DFT results

[r²SCAN] Ta substituting for Ir at the Σ3 (112)[1-10] symmetric tilt grain boundary in IrAl with the CsCl structure, solute at the Ir site with the most free volume, 1 atom per 0.88 nm² (remark: not checked against measurements): energy change on moving the solute from a substitutional site in bulk IrAl to the segregation site = -1.06 eV